Simulation summary

When a V_S–F complex near the a-HfO2/1L-WS2 interface (1.5 Å into the monolayer WS2 from interface 1) is calculated with HSE06+D3(BJ) (remark: one site in one model), the net magnetic moment (spin only) in charge state 0 is 1 μB, the shortest interatomic distance from the F atom to a bonded neighbour, W, charge state 0 is 2.130 Å, the IAO charge of the F atom, charge state 0 is -0.49 e and the largest Hirshfeld atomic magnetic moment, on W, in charge state 0 is 0.69 μB.
We ran HSE06 on Ga on Mo's site in free-standing monolayer 2H-MoSe2 (remark: may be a broken-symmetry spin state; such sites, shapes and spins missed their lab check) and found that its total spin moment, charge state -2 is 1 μB.
When an interstitial O atom near the interface of HfO2 with GaN(0001) (3.5 Å into the amorphous HfO2 from interface 1, the Ga face, (0001), of GaN against HfO2, bonded to 3 Hf + 1 O at charge 0, bonded to 4 Hf at charge -2) is calculated with HSE06 (remark: one site in one model), the net magnetic moment (spin only) in charge state -2 is 0.00 μB, the shortest interatomic distance from the O atom to a bonded neighbour, Hf, charge state -2 is 2.002 Å and the IAO charge of the O atom, charge state -2 is -0.75 e.
When interstitial In near the interface of amorphous HfO2 on amorphous In3GaZn2O8 (0.5 Å into the amorphous HfO2 from interface 1, bonded to 5 O at charge +3, bonded to 5 O + 1 Zn at charge +1) is calculated with HSE06 (remark: one site in one model; the defect moves or rebonds away from this site), the net magnetic moment (spin only) in charge state +2 is 1 μB, the shortest interatomic distance from the In atom to a bonded neighbour, O, charge state +2 is 2.035 Å, the IAO charge of the In atom, charge state +2 is 0.96 e and the largest Hirshfeld atomic magnetic moment, on Zn, in charge state +2 is 0.22 μB.
We ran HSE06 on H interstitial near the Al2O3–Si(001) interface (0.2 Å into the amorphous Al2O3 from interface 1, the upper (001) face of Si against Al2O3, bonded to 1 O at charge +1, bonded to 1 Si at charge -1) (remark: one site in one model; its rebonding leaves an atom further out short of a bond) and found that its net magnetic moment (spin only) in charge state 0 is 1 μB, its shortest interatomic distance from the H atom to a bonded neighbour, Si, charge state 0 is 1.468 Å, its IAO charge of the H atom, charge state 0 is -0.06 e and its largest Hirshfeld atomic magnetic moment, on Si, in charge state 0 is 0.52 μB.
When an O vacancy with added Cl near the interface of amorphous HfO2 on amorphous Al2O3 (0.1 Å into the amorphous Al2O3 from interface 1) is calculated with HSE06 (remark: one site in one model; the passivant doesn't stay bonded at the defect; its depth differs with its charge), the net magnetic moment (spin only) in charge state +3 is 0.00 μB, the shortest interatomic distance from the Cl atom to a bonded neighbour, O, charge state +3 is 1.732 Å and the IAO charge of the Cl atom, charge state +3 is 0.33 e.
When B on Si's site with added H near the interface of pseudomorphic Si0.75Ge0.25 on Si(001) (0.7 Å into the Si0.75Ge0.25 from interface 1) is calculated with HSE06 (remark: one site in one model), the net magnetic moment (spin only) in charge state 0 is 0.00 μB.
We ran HSE06 on a complex of one nitrogen vacancy and 2 hydrogen atoms near the interface of Si3N4 on Si(001) (3.7 Å into the amorphous Si3N4 from interface 1) (remark: one site in one model) and found that its net magnetic moment (spin only) in charge state 0 is 1 μB and its largest Hirshfeld atomic magnetic moment, on Si, in charge state 0 is 0.29 μB.
We ran HSE06 on N on O's site near the interface of SiO2 on the polar faces of Al0.25Ga0.75N (1.2 Å into the amorphous SiO2 from interface 2, the N face, (000-1), of Al0.25Ga0.75N against SiO2, at a site bonded to 2 Si) (remark: one site in one model) and found that its net magnetic moment (spin only) in charge state +3 is 0.00 μB, its length of the shortest bond formed by the N atom, with N, in the +3 charge state is 1.249 Å and its IAO charge of the N atom, charge state +3 is -0.27 e.
When an O vacancy near the interface of an amorphous Al2O3 layer on a WSe2 monolayer (4.8 Å into the amorphous Al2O3 from interface 1, at a site bonded to 3 Al) is calculated with HSE06+D3(BJ) (remark: one site in one model), the net magnetic moment (spin only) in charge state +1 is 1 μB, the shortest Al···Al separation across the vacancy, charge state +1 is 3.06 Å and the largest Hirshfeld atomic magnetic moment, on Al, in charge state +1 is 0.33 μB.
We ran HSE06+D3(BJ) on a Mo vacancy near the interface of a-SiO2 on single-layer MoS2 (3.1 Å into the monolayer MoS2 from interface 2, at a site bonded to 6 S) (remark: one site in one model) and found that its net magnetic moment (spin only) in charge state +1 is 3 μB, its shortest S···S separation across the vacancy, charge state +1 is 2.07 Å and its largest Hirshfeld atomic magnetic moment, on Mo, in charge state +1 is 0.56 μB.
When F on N's site with added H near the interface of SiO2 on the polar faces of GaN (3.2 Å into the GaN from interface 1, the Ga face, (0001), of GaN against SiO2) is calculated with HSE06 (remark: one site in one model; its depth differs with its charge), the net magnetic moment (spin only) in charge state +2 is 1 μB and the largest Hirshfeld atomic magnetic moment, on Ga, in charge state +2 is 0.32 μB.
When the C-for-O substitution with H introduced near the bixbyite In2O3(001)/amorphous Al2O3 heterointerface (6.2 Å into the bixbyite In2O3 from interface 1) is calculated with HSE06 (remark: one site in one model; the passivant doesn't stay bonded at the defect; its depth differs with its charge), the net magnetic moment (spin only) in charge state +7 is 0.00 μB.
When N_O with added F near the a-Al2O3/a-InGaZnO4 interface (6.5 Å into the amorphous InGaZnO4 from interface 1) is calculated with HSE06 (remark: one site in one model; its depth differs with its charge), the net magnetic moment (spin only) in charge state +6 is 0.00 μB.
We ran HSE06 on oxygen vacancy with incorporated nitrogen near the interface of amorphous HfO2 on amorphous SiO2, model 2 (1.0 Å into the amorphous HfO2 from interface 1) (remark: one site in one model) and found that its net magnetic moment (spin only) in charge state +4 is 1 μB, its shortest interatomic distance from the N atom to a bonded neighbour, O, charge state +4 is 1.316 Å, its IAO charge of the N atom, charge state +4 is 0.11 e and its largest Hirshfeld atomic magnetic moment, on N, in charge state +4 is 0.51 μB.
When V_Si near the SiO2/4H-SiC(11-20) interface (0.7 Å into the 4H-SiC from interface 1, at a site bonded to 3 C + 1 O) is calculated with HSE06 (remark: one site in one model), the net magnetic moment (spin only) in charge state -4 is 0.00 μB and the d_min(O-C) across the vacancy, q = -4 is 2.80 Å.